DFT results

Compound, Symmetry, Case, measured, Functional, Remark, Result
TlMgRbF₄, I4mm, "under biaxial strain of +2.4% in the (001) plane, other dimensions fixed", -, r²SCAN, without LO-TO splitting, maximum zone-center phonon frequency (no LO-TO splitting) 463 1/cm
HgMn₂SeTe₂, Cm, -, -, HSE06, not the ground state, magnetic moment per atom 1.7 μB per atom
Ga₃MgO, Pm-3m, -, -, r²SCAN, -, electronic density of states near the Fermi level (within about 0.2 eV) 0.404 states/eV per atom
Mo₃GeSi₂, P4/mmm, lattice parameters set to Ru₃GeSi₂ values, -, r²SCAN, -, "electronic density of states near the Fermi level (within about 0.2 eV) 0.899 states/eV per atom; direction-averaged Drude plasma frequency 7.478 eV; ab-plane unscreened plasma frequency 7.735 eV; Drude ħω_p (c-axis component) 6.936 eV; bulk resistivity × MFP, directional mean 5.051 10⁻¹⁶ Ω m²; basal-plane ρλ 4.636 10⁻¹⁶ Ω m²"
CsCdTlCl6, P312, -, -, GW (G₀W₀@HSE06), -, calculated E_gap 5.3 eV
In₅PtBa, P4/mmm, -, -, HSE06, -, calculated E_gap 0.0 eV
ordered Sn₀.₇₅Si₀.₂₅O₂, C2/m, -, -, PBEsol, -, lowest zone-center optical phonon frequency (negative if imaginary) 116.0 1/cm; orientation-averaged phonon thermal conductivity at 300 K 18.25 W m-1 K-1; direction-averaged lattice contribution to the thermal conductivity at 300 K with every element isotopically pure 18.78 W m-1 K-1
CuCo2Al3, P4/mmm, -, -, PBEsol, -, formation enthalpy -0.5 eV/atom
HfBaN₂, I-42d, -, -, PBEsol, without LO-TO splitting, maximum zone-center phonon frequency (no LO-TO splitting) 804 1/cm
rutile-type ZrO2, P42/mnm, -, "ZrO2 (α, P21/c): density = 5.68 g/cm³", r²SCAN, -, volumetric mass density 5.302 g/cc; mean NN distance 2.105 Å; cell parameter a 4.868 Å; c lattice constant 3.257 Å; mean interatomic distance between zirconium and its 6 nearest neighbouring atoms 2.106 Å
ordered Ba₀.₂₅Sr₀.₇₅O, Pm-3m, under biaxial strain of +1% in the (001) plane, -, r²SCAN, -, V/N 19 Å³ per atom
ThCa₂S₄, Cmmm, under uniaxial strain of -3% in the [001] direction, -, LDA, -, energy relative to the unstrained structure 6.971 meV/atom; axial stress under uniaxial loading (tensile positive) -2.833 GPa
ZnGa2SiAs4, I-42m, -2% biaxial strain in the (100) plane, -, HISS, -, V/N 21 Å³ per atom
Ba₄Ge₂SeS₇, P1, -, -, HSE06, -, calculated E_gap 3.3 eV
B2 CoFe, Pm-3m, -1.2% biaxial strain in the (110) plane, -, HSE06, -, lowest zone-center optical phonon frequency (negative if imaginary) 274.9 1/cm
LiNa₂O₃, Cm, -, -, r²SCAN, -, V/N 12 Å³ per atom